| compound | symmetry | system | functional | remark | surface energy σ [J/m²] |
|---|---|---|---|---|---|
| CaGe₂ (calcium digermanide) | I4₁/amd, tetragonal | (101) face | PBEsol | - | 0.6 |
| hafnium silicide (Hf₂Si₃) | I-4m2, tetragonal | (001) face | r2SCAN+rVV10 | - | 2.1 |
| HfGe₄S₆(10-11) surface | R3c, rhombohedral | - | r2SCAN+rVV10 | perhaps lowered by a distortion | 0.2 |
| lead selenide (PbSe₃) | P-42₁m, tetragonal | (211) face | r2SCAN+rVV10 | - | 0.4 |
| Ba₄ZnGa₁₂Sn₄P₆(110) surface | I-43m, cubic | - | r2SCAN | - | 0.6 |
| α-trifluoramine(210) surface | - | - | r2SCAN+rVV10 | - | 0.1 |
| Mo-Re-Al compound Mo₃Re₄Al | Im-3m, cubic | (310) face | PBEsol | - | 3.5 |
| neodymium zirconium chromium boride (NdZrCrB₆) | Pbam, orthorhombic | (231) face | r2SCAN | - | 2.5 |